Computed values

DFT (r2SCAN) predicts that Dy5Pd2Cd in I4/mcm (remark: 4f moments left out; the magnetic order is undecided) has a magnetic moment of 0.07 μB per atom.
DFT (r2SCAN) gives HfPSe in P4/nmm, no. 129 a magnetic moment of 0.00 μB per atom.
DFT (r2SCAN) gives RbInMo$_{2}$O$_{8}$ in P$\bar{3}$m1, no. 164 a magnetic moment of 0.00 μB per atom.
DFT (r2SCAN) predicts that Li$_{7}$AlTa$_{2}$O$_{10}$ in C2, no. 5 has a magnetic moment of 0.00 μB per atom.
DFT (r2SCAN) predicts that HfOs$_{3}$B$_{4}$ in P6$_{3}$/m, no. 176 has a magnetic moment of 0.00 μB per atom.
DFT (r2SCAN) gives Rh$_{5}$AuAl$_{4}$ in P4/mmm, no. 123 a magnetic moment of 0.00 μB per atom.
DFT (r2SCAN) predicts that SrNi$_{3}$Zn$_{2}$ in Cmmm, no. 65 has a magnetic moment of 0.00 μB per atom.
DFT (r2SCAN) gives Mg$_{3}$Pd$_{13}$Sb$_{2}$ in P4/mmm, no. 123 a magnetic moment of 0.00 μB per atom.